Q: What does harmonic transition-state theory on optB88-vdW//rev-vdW-DF2 give for Si$_2$H$_6$* → SiH$_3$SiH$_2$* + H* on Ru(10$\bar{1}$5) with 2.4 Me-amd per nm² (1.69 nm² cell, Me-amd: N,N'-dimethylacetamidinate) (remark: the same calculation in rev-vdW-DF2 missed its lab check on clean surfaces' barriers; an adsorbate has partly split; an adsorbed state may be short-lived; it may split as it lands)?
A: The log10(k$_1$/s⁻¹), forward step, T = 200 °C is 13.0, the log10(k$_1$/s⁻¹), forward step, T = 300 °C is 13.1 and the log10(k$_1$/s⁻¹), forward step, T = 400 °C is 13.1.

Q: What does harmonic transition-state theory on RPBE//rev-vdW-DF2 give for *Ir(CH$_2$CHCH$_2$)(CO)$_3$ → *Ir(CH$_2$CHCH)(CO)$_3$ + *H on CH$_2$CHCH$_2$*-precovered Ir(211), 2.2 CH$_2$CHCH$_2$* nm⁻² (surface cell area 1.82 nm²) (remark: it may split as it lands; may be too fast, as any rise to the separated fragments isn't counted)?
A: The log10(k$_1$/s⁻¹), forward step, T = 200 °C is 7.6, the log10(k$_1$/s⁻¹), forward step, T = 300 °C is 8.5 and the log10(k$_1$/s⁻¹), forward step, T = 400 °C is 9.2.

Task: estimate the harmonic transition-state theory on r²SCAN+rVV10//rev-vdW-DF2 result for the surface reaction CF$_3$CO_ads → CF$_2$CO_ads + F_ads on single-crystal Rh(100) (remark: the same calculation in rev-vdW-DF2 missed its lab check on barriers).
Answer: log10(k$_1$/s⁻¹), forward step, T = 200 °C 0.9, log10(k$_1$/s⁻¹), forward step, T = 300 °C 3.0, log10(k$_1$/s⁻¹), forward step, T = 400 °C 4.5 and log10(k$_{rev}$/s⁻¹) at 300 °C, per site at unit coverages 1.5